DFT results

[r2SCAN] baddeleyite-type hafnium dioxide, Te_O defect, on the O site with 3 Hf neighbours at a mean 2.08 Å, net spin 1 μB at charge +3 and 0 μB at charge +2, in a metastable form at charge +3 (remark: it has rearranged away from the named sites; one charge is never the lowest (negative U); such barriers missed their lab check, and real ones can be far lower): ΔE_b for electron capture, q = +3 (classical, from potential energy curves along the configuration coordinate) = 1.70 eV, Marcus barrier for conduction-band electron capture by the +3 charge state = 1.74 eV